According to transition-state theory on r2SCAN+rVV10 (no better than guessing on published processes), the initial uptake of HfCl4 after the inhibitor 2,2,6,6-tetramethyl-3,5-heptanedione (enol) (100 Pa; a full layer wherever it stays) on bare W(110) versus amorphous SiO2 with 4.1 OH per nm² (precursor at 10 Pa) (remark: this method missed its lab check on sticking probabilities; first steps on ideal surfaces, not a film's selectivity; one patch of a glass that a learned potential made; the slab has a lower form; this approach missed its lab check on selectivity; uptake on SiO2 is rough; uptake on W(110) is rough) has a log10 of the uptake rate ratio of W(110) to SiO₂ at 150 °C of -7.8, a log10 of the uptake rate ratio of W(110) to SiO₂ at 250 °C of -5.5 and a log10 of the uptake rate ratio of W(110) to SiO₂ at 350 °C of -4.8.